Calculated properties

At the HISS level, an N vacancy decorated with 2 H atoms in the interfacial region of Si2N2O on Si(001) (0.2 Å on the silicon side of interface no. 1) (remark: one site in one model; shallow levels aren't counted; the passivant doesn't stay bonded at the defect) shows a charge state of lowest formation energy with E_F at the silicon valence band edge of 1 e and a q(E_F = E_C), Si of -1 e. At the HSE06 on r²SCAN geometries level, an O atom (bonded to 3 In and 1 Zn; 2.92 Å from the defect) at interstitial H (charge +1; as a hydroxyl; nearest metals In at 2.4 Å, In at 2.6 Å, Ga at 3.0 Å, In at 3.1 Å and In at 3.3 Å) in amorphous In-Ga-Zn-O (In:Ga:Zn = 3:2:1) (remark: such values missed their lab check; a learned potential made the glass) shows an electric quadrupole coupling constant C_Q of the O-17 nucleus of 1.88 MHz. According to optB88-vdW//rev-vdW-DF2, the reaction MoO2(acac)2* → MoO2(acac)* + acac* on Mo(110) precovered with 24.0 B per nm² (1.75 nm² cell, acac: acetylacetonate) (remark: the same calculation in rev-vdW-DF2 missed its lab check on clean surfaces' barriers; the search may have missed a lower arrangement of the layer; the saddle is mainly another motion than the bond's breaking) has an energy of the activated complex relative to the reactant in the gas phase of -1.95 eV. At the HSE06 on r²SCAN geometries level, an O atom (neighbours Ga at 1.84 Å (which has 4 O), Zn at 1.99 Å (3 O), In at 2.14 Å (5 O); 2.62 Å from the defect) at an O vacancy with one H 2.3 Å away (charge -1; as H on metal; the missing O was bonded to 2 In and 1 Zn; the metals nearest to the vacant site are In at 1.6 Å, In at 1.8 Å, Zn at 2.3 Å, Zn at 2.8 Å and Zn at 3.3 Å) in amorphous In-Ga-Zn-O (In:Ga:Zn = 2:1:2) (remark: such values missed their lab check; a learned potential made the glass; metals trap two of the electrons, and in HSE06 such forms are almost never as stable as charge +1) shows an electric quadrupole coupling constant C_Q of the O-17 nucleus of 4.89 MHz and an EFG tensor asymmetry of 0.82. At the PBEsol on HSE06 geometries level, the Y-H pair (Y(Zr)–H(i)) in O4 Si1 Zr1 (I41/amd) (charge -1, spin 1/2, about C1 symmetry, nucleus: O with 1 Si at 1.61 Å and 2 Zr at 2.18 to 2.20 Å, 2.2 Å from the atom with the most spin) (remark: this charge is never the stable one; the sign means little, as η is near 1) shows a ¹⁷O quadrupolar coupling constant C_Q of -2.39 MHz. According to r²SCAN+rVV10 on rescaled r²SCAN geometries, F bound to the V vacancy in Si2 V1 (P6222) (F coordinated by 3 Si, vacancy formation energy included, F referenced to F2 gas and removed V to elemental V) (remark: not checked against measurements) has a solution energy E_sol excluding zero-point energy of 1.98 eV and a ZPE-corrected solution energy (ZPE from r2SCAN) of 2.00 eV. According to DFT-PBEsol, the coherent Ir(111)/Ru(0001) interface doped with Ag (area per solute 0.77 nm², surface cell ratio 1:1, relative rotation 0°, residual Ru strain 0.5% / 0.5%) (remark: the same calculation in r2SCAN missed its lab check; an idealized interface, with no sites tried inside the Ru; the conductor would break within itself first) has a Δ(2γ_int) per solute atom in the Rice-Wang model, solute on the Ir fracture surface (negative = embrittling) of -1.23 eV. At the r²SCAN+rVV10 on rescaled rev-vdW-DF2 geometries level, O in a subsurface interstitial site of stepped Rh(211) (O: 1.4 at./nm², strongest-binding site 2.15–4.3 Å deep) (remark: the same calculation in rev-vdW-DF2 missed its lab check on pure metals; the slab may have a lower magnetic state) shows an absorption energy (O referenced to gas-phase H2O − H2, negative = exothermic) of 3.26 eV and an energy relative to adsorbed O of 3.30 eV. At the rev-vdW-DF2 level, the reaction CH3CHCH* → CH3CCH* + H* on Si-terminated Mo5Si3(110) shows a C–H distance in the transition state, breaking bond of 1.58 angstrom, a TS imaginary mode frequency with a frozen slab (absolute value) of 836 cm⁻¹, a net Bader charge of the adsorbate at the transition state of -1.24 e and a ΔZPE‡ (forward) of -0.15 eV. According to DFT (r2SCAN), the vacancy-H pair (Va(O)–H(i)) in Hf1 O4 Zr1 (Pc) (O site, CN = 2 Hf + 1 Zr, ⟨d⟩ = 2.11 Å, M = 0 μB (q = +3) and 1 μB (q = +2)) (remark: one charge is never the lowest (negative U); the pair isn't bound at some charges; the host also self-traps holes; such values missed their lab check) has a 0 K emission peak width (FWHM) for capture of a VBM hole by the +2 charge state of 0.49 eV. According to DFT (r2SCAN), an ordered alloy with Se on 1 of 16 Cu sites in Cu (Fm-3m) (neutral Cu15Se cell of symmetry Im-3m, in tension along [110], other stresses relaxed) has a length of the most stretched Cu–Cu bond at 8.2% tensile strain of 2.862 angstrom, a length of the most stretched Cu–Cu bond at 8.8% tensile strain of 2.878 angstrom, a length of the most stretched Cu–Cu bond at 9.4% tensile strain of 2.895 angstrom and a length of the most stretched Cu–Cu bond at 10% tensile strain of 2.912 angstrom. At the hybrid DFT (HSE06) level, the Ge-Y pair (Ge(Zr)–Y(Zr)) in monoclinic ZrO2 (P21/c) (charge 0, spin 1/2, about C1 symmetry, nucleus: O with 1 Ge at 1.87 Å, 1 Zr at 2.19 Å and 1 Y at 2.59 Å, 2.2 Å from the atom with the most spin) (remark: a lower, rearranged state exists) shows a smallest-magnitude principal value of the ¹⁷O hyperfine tensor of 17.1 MHz, a ¹⁷O principal hyperfine coupling constant (middle by magnitude) of 18.4 MHz, a ¹⁷O A-tensor eigenvalue of largest magnitude of -196 MHz and a core-polarization contribution to the ¹⁷O isotropic hyperfine coupling constant of 61.6 MHz. At the hybrid DFT (HSE06) level, Sc on Bi's site in BiSbTe3 (P2/m) (an ordered alloy) (remark: this method missed its lab check) shows a sole stable charge state of 0.00 e. At the rev-vdW-DF2 level, hydrogen adatom on the aluminum-terminated Ni2Al3(10-11) surface shows a net atoms-in-molecules (AIM) charge of the adsorbate of -0.72 e, a work function change upon adsorption at one adsorbate per 1.21 nm² of 0.18 eV and a highest harmonic vibrational frequency of the adsorbate of 1731 cm⁻¹. At the RPBE ΔSCF on r²SCAN+rVV10 geometries level, an N atom (in C8H20N2Si; bonded to H, C and Si, and to Ru of the surface) of reacted SiH2(NHtBu)2 (split into C8H21N2Si (on Ru) and H (on Ru)) on pristine Ru(0001) (surface coverage 0.63 nm⁻²) (remark: not checked against measurements; other products may be lower) shows a core-level N 1s binding-energy shift (relative to N bonded to H, C and Si in gaseous SiH2(NHtBu)2, after adding the adsorbate-free surface's work function) of -0.11 eV. At the r²SCAN+rVV10 level, polar orthorhombic HfO2 (space group Pca2_1) with 6.25% of the cations replaced by Si and 6.25% by Sn (fully relaxed, one Hf28Si2Sn2O64 SQS, uniform switching through the tetragonal P4_2/nmc structure) (remark: the polar phase is strongly distorted; the tetragonal structure is distorted) shows a volume per cation site (TS) of 33.30 Å³ and a computed energy band gap (at the transition state) of 4.4 eV. At the DFT (r2SCAN) level, an O atom (bonded to 3 In and 1 Zn; 3.38 Å from the defect) at an O vacancy (charge +2; the missing O was bonded to 3 In; nearest metals In at 2.2 Å, In at 2.4 Å, In at 2.7 Å, Ga at 2.8 Å and Zn at 3.3 Å) in amorphous In-Ga-Zn oxide (In:Ga:Zn = 2:3:1) (remark: not checked against measurements; a learned potential made the glass; without the cell's charged background, about 0.2 eV higher per unit of positive charge; with the core hole its sign may differ) shows an initial-state ΔBE(O 1s) vs. the O mean in the defect-free film of 0.32 eV and a change in the atom's initial-state O 1s binding energy on introducing the defect of 0.26 eV. According to harmonic transition-state theory on rev-vdW-DF2, the reaction Sc(Me-amd)Cp2* → ScCp2* + Me-amd* on Al/Sc-terminated Al3Sc(111) precovered with 10.3 Sc per nm² (2.03 nm² cell, Me-amd: N,N'-dimethylacetamidinate) (remark: this method missed its lab check on clean surfaces' barriers; the program warned about an electronic state; an adsorbate's ring lies on the surface, and has nearly left its metal; an adsorbed state may be short-lived; it may split as it lands; the barrier may be far too high, as the path may not begin at the reactant's lowest pose; may be too fast, as any rise to the separated fragments isn't counted) has a log10 of the rate constant of the forward reaction in s⁻¹ at 200 °C of 1.7, a log10 of the rate constant of the forward reaction in s⁻¹ at 300 °C of 3.7 and a log10 of the rate constant of the forward reaction in s⁻¹ at 400 °C of 5.2. At the r²SCAN+rVV10//rev-vdW-DF2 level, the elementary step SiICH3* → CH3* + SiI* on Ti5Si3(0001) with mixed Si/Ti termination (remark: not checked against measurements; run without spin, with rev-vdW-DF2's change with spin added; the program warned about an electronic state) shows a surface reaction energy ΔE, each adsorbate in its own cell of -0.28 eV. According to hybrid DFT (HSE06), Sn on Hf's site next to interstitial H in monoclinic HfO2 (P21/c) (net spin 0 μB at charge +1 and 1 μB at charge 0) (remark: one charge is never the lowest (negative U); from an extrapolated curve; such barriers missed their lab check, and real ones can be far lower) has a classical barrier for electron capture at charge state +1 (configuration-coordinate diagram) of 0.01 eV. At the HSE06 ΔSCF on r²SCAN+rVV10 geometries level, a Ga atom (in C4H10Ga; bonded to 2 C, and to 2 O of the surface) of the adsorbed product of the step O-H* + GaEt3 → O-GaEt2* + C2H6 on hydroxylated alpha-phase Al2O3 (0001) with 15.3 × 10¹⁴ bridging OH groups per cm² (surface coverage 0.73 nm⁻²) (remark: not checked against measurements; the product may have lower forms) shows a Ga 2p3/2 chemical shift relative to Ga bonded to 3 C in gaseous triethylgallium of -1.60 eV. According to LAK ΔSCF on r²SCAN geometries, a Ga atom (with a share of the trapped electrons; neighbours O at 1.93, 1.94 and 1.96 Å; nearest metal Ga at 2.58 Å; 3.93 Å from the defect) at interstitial H (charge -1; as a hydroxyl; nearest metals Ga at 2.5 Å, Zn at 2.5 Å, Zn at 2.5 Å, Ga at 3.0 Å and Ga at 3.0 Å) in amorphous gallium-zinc oxide (2:1 Ga:Zn) (remark: not checked against measurements; a learned potential made the glass; metals trap two of the electrons; includes a lasting rearrangement of the glass; without the cell's charged background, about 0.2 eV higher per unit of positive charge) has a ΔE_B(Ga 2p) with respect to the pristine-film Ga average of 0.05 eV. According to HSE06 on r²SCAN geometries, a Zn atom (bonded to 4 O; 3.81 Å from the defect) at interstitial H (charge -1; as H on metal; nearest metals In at 1.8 Å, In at 1.9 Å, In at 3.0 Å, In at 3.4 Å and Zn at 3.7 Å) in amorphous indium-zinc oxide (2:1 In:Zn) (remark: such values missed their lab check; a learned potential made the glass; usually not the lowest form at this charge; includes a lasting rearrangement of the glass) has a ⁶⁷Zn quadrupolar coupling constant C_Q of 14.0 MHz. At the PBEsol on r²SCAN geometries level, the recoil ejection of F from the surface of initially bare Al(110), then modified (added F: 17.8 per nm²) (kick along the outward normal to the F atom, which has 2 F-Al bonds to the surface and is outermost, 0.90 nm² cell at 0 K) (remark: the same calculation in r2SCAN missed its lab check on differences between elements' cohesive energies) shows a vertical dissociation energy for removing a neutral fluorine atom at fixed geometry of 8.08 eV.